First-principles data

SiO<sub>2</sub> on strained Si<sub>0.75</sub>Ge<sub>0.25</sub>(110) lattice-matched in plane to Si, O atom (bonded to 2 Si at 1.62 Å with an angle of 138°; 2.2 Å from the defect's centre; 1.8 Å into the amorphous SiO2 from the interface) at a Si dangling bond (backed by two O and one Si) with added Cl (charge 0; 1.8 Å into the amorphous SiO2 from the interface) in a stack | HSE06 hybrid DFT (remark: one small model of the interface) | ground-state O partial charge from intrinsic atomic orbitals -0.91 e
m-HfO<sub>2</sub>(001)/a-SiO<sub>2</sub> heterostructure, O atom (bonded to 4 Hf at 2.13 to 2.25 Å; 3.0 Å from the defect's centre; 2.7 Å into the monoclinic HfO2 from the interface) at an O vacancy (charge 0; 3.5 Å into the monoclinic HfO2 from the interface) in a stack | HSE06 hybrid DFT (remark: one small model of the interface) | ground-state O partial charge from intrinsic atomic orbitals -0.79 e